Calculated properties

Q: What does r2SCAN, initial state alone give for B4Lu3Mg2Y (P-3m1) (element: Y)?
A: The average Y 3d5/2 binding energy in the initial-state approximation is 155.48 eV and the initial-state ΔE_B of Y 3d5/2 (max − min over sites) is 0.00 eV.